Simulation summary

## gas-phase dissociative electron attachment e⁻ + SiHMeCl → SiHCl + CH3⁻
r2SCAN-D4//ωB97X-D3(BJ) results
remark: not checked against measurements
thermodynamic threshold (T = 0 K): 2.72 eV

## interstitial B in a stack of amorphous HfO2 between TiN(001) electrodes with 5.2 extra O per nm², at interface 1, 2.4 Å away from the last atomic plane of the electrode, 8.6×10¹³ cm⁻²
LAK results
remark: one site in one model; includes a wider rearrangement of the stack; not checked against measurements
formation energy at the electrode's Fermi level (against α-rhombohedral B): -0.91 eV